Calculated properties

dissociation step *SiHCH2CHCH2 → *CH2CHCH2 + *SiH on the (111) facet of NiSi terminated by both Ni and Si | harmonic transition-state theory on optB88-vdW//rev-vdW-DF2 (remark: the same calculation in rev-vdW-DF2 missed its lab check on barriers) | log10 of the reverse reaction rate per site in s⁻¹ at unit coverages and 300 °C -0.4